r²SCAN gives an O atom (neighbours Ga at 1.82 Å (which has 4 O), In at 2.05 Å (5 O), In at 2.25 Å (4 O); 3.21 Å from the defect) at an O vacancy holding one H (charge -1; as H on metal; the missing O was bonded to 2 In and 1 Ga; nearest metals In at 1.9 Å, Ga at 1.9 Å, In at 2.1 Å, Zn at 3.9 Å and Zn at 3.9 Å) in low-density amorphous structure of InGaZnO4 at 5.53 grams per cubic centimetre (remark: not checked against measurements; a learned potential made the glass; metals trap two of the electrons, and in HSE06 such forms are almost never as stable as charge +1; without the cell's charged background, about 0.2 eV higher per unit of positive charge; with the core hole its sign may differ) an initial-state O 1s binding-energy shift (relative to its element's mean in the defect-free film) of -0.53 eV and an initial-state O 1s binding-energy shift (relative to the same atom without the defect) of -0.49 eV.